First-principles data

| compound | functional | first-neighbour Ta distance at the step foot [Å] | q_B at the foot of the step [e] | Hirshfeld local magnetic moment magnitude at the bottom of the step [μB] |
|---|---|---|---|---|
| Rh/Ta(110), single adatom at a close-packed step | PBEsol | 2.43 | -1.00 | 0.00 |